Simulation summary

formula  symmetry  case  method  remark  result
Pb7S2Se2Te3  #2  neutral missing Pb atom (V_{Pb}) (next to 2 Se and 4 Te), 28-site supercell, all Δμ = 0 relative to the elemental phases  r²SCAN  -  ΔEf 2.25 eV
LaSc2Zn  P4/mmm  neutral La-on-Sc antisite, 32-atom cell  r²SCAN  -  average outward displacement of the defect's nearest neighbors 0.055 Å; maximum host-atom displacement Δr_max 0.169 Å
MnNiZnCd5  Amm2  -  PBEsol  doubtful: the cell and its end members may not have kept one structure  alloy formation enthalpy from the P4/mmm parent compounds MnNiZn6 and MnNiCd6 24.11 meV atom⁻¹
Pd3Au8  #12  neutral missing Pd atom (V_{Pd}) (next to 11 Au and 1 Pd), 33-atom simulation cell, Au-rich chemical potentials  PBEsol  -  ΔEf 0.68 eV
PbSnSTe  #11  (010) slab, d_slab = 8.6 Å  PET-MAD-S 1.6 (machine-learned potential)  -  surface energy σ 0.20 J/m2
MgHfRhGa  F-43m  neutral H interstitial, 32-atom cell  PBEsol  -  electronic DOS in a window of about ±0.4 eV centered on the Fermi energy 0.415 states/eV per atom
YMo2Si2C  #123  -  HSE06  -  electronic DOS in a window of about ±0.4 eV centered on the Fermi energy 0.357 states/eV per atom
HfZrMoSi2  #65  -  r²SCAN  -  mean atomic volume 16.9 Å3/atom
Cd2HgO3  #44  -  LDA  -  mean atomic volume 16.3 Å3/atom
V2Al  #139  -  HSE06  -  electronic DOS in a window of about ±0.4 eV centered on the Fermi energy 0.573 states/eV per atom
Mg2Pd3AuZn10  #8  -  BEEF-vdW  -  electronic DOS in a window of about ±0.4 eV centered on the Fermi energy 0.293 states/eV per atom
Ca3PbH2  #63  (110) slab, d_slab = 13.9 Å  LDA  doubtful: it includes the strain energy of another functional's geometry  surface energy σ 0.92 J/m2
Sc3Ir2In3  #189  -  HSE06  -  electronic DOS in a window of about ±0.2 eV centered on the Fermi energy 0.550 states/eV per atom
TiSn2Pt2Se10  -  neutral missing Se atom (V_{Se}) (next to 1 Sn and 2 Ti) in a sheet, 30 atoms per supercell  r²SCAN  -  thickness t measured between outermost atomic centres 3.576 Å; average outward displacement of the defect's nearest neighbors 0.370 Å; maximum host-atom displacement Δr_max 0.535 Å
Y3Co2  -  slab model of the (0001) surface, thickness t ≈ 12 Å  vdW-DF-cx+U+SOC  -  theoretical bandgap 0.00 eV
In2Al2P3As  Cmm2  neutral As vacancy, 32-atom cell, from the pure elements  PBEsol  -  ΔEf 3.10 eV